First-principles data

1. ordered Au₃In₀.₇₅Al₀.₂₅ [P4/mmm]: r2SCAN states at the Fermi level 0.31 per eV per atom
2. intermetallic Y₂Ni₂Zn [C2/c]: r2SCAN states at the Fermi level 0.61 per eV per atom
3. hafnium zirconium niobium nitride Hf₂ZrNbN [P4/mmm]: r2SCAN states at the Fermi level 0.54 per eV per atom
4. intermetallic Ta₃Mo [Cmmm]: r2SCAN states at the Fermi level 0.96 per eV per atom
5. TmTe2 [P4/nmm]: r2SCAN+rVV10 states at the Fermi level 0.15 per eV per atom
6. strontium manganese nitride Sr₃MnN₄ [P1]: r2SCAN states at the Fermi level 0.25 per eV per atom
7. intermetallic La₅Fe₂Al₃ [Cmcm]: r2SCAN states at the Fermi level 0.79 per eV per atom
8. Ca5LaIn6 [Cmmm]: r2SCAN states at the Fermi level 0.47 per eV per atom
9. palladium platinum arsenide PdPt₂As [Cmcm]: r2SCAN states at the Fermi level 0.33 per eV per atom
10. Pt7Ge [Fm-3m]: r2SCAN states at the Fermi level 1.12 per eV per atom
11. Sn2BiSb [R-3m]: r2SCAN+rVV10 states at the Fermi level 0.43 per eV per atom
12. intermetallic Ni₃Al₂ [Fdd2]: r2SCAN states at the Fermi level 0.51 per eV per atom
13. TaNb2Mo2 [Cmcm]: r2SCAN states at the Fermi level 0.75 per eV per atom
14. intermetallic NbFeNi₂ [I4/mmm]: r2SCAN states at the Fermi level 0.61 per eV per atom
15. CaPt8P2 [C2/m]: r2SCAN states at the Fermi level 0.43 per eV per atom
16. Ba₆PSe₂I₃ [C2/m]: r2SCAN+rVV10 states at the Fermi level 0.40 per eV per atom
17. cesium copper gold bromide Cs₂Cu₂AuBr₆ [C2/m]: r2SCAN+rVV10 states at the Fermi level 0.20 per eV per atom
18. Fe₂Sr₂Si₂C [C2/m]: r2SCAN states at the Fermi level 0.52 per eV per atom
19. ordered Sc₅Sb₁.₅As₁.₅ [P6̄2m]: r2SCAN states at the Fermi level 0.59 per eV per atom
20. SrCuGa [P213]: r2SCAN states at the Fermi level 0.24 per eV per atom
21. Rh₉La₃B₂As [P3̄m1]: r2SCAN states at the Fermi level 0.40 per eV per atom
22. intermetallic PrPt₄In [F4̄3m]: r2SCAN states at the Fermi level 0.53 per eV per atom
23. intermetallic YPd₉Ga₂ [P4/mmm]: r2SCAN states at the Fermi level 0.66 per eV per atom
24. intermetallic Ag₄Zn₂Al₃ [C2/m]: r2SCAN states at the Fermi level 0.25 per eV per atom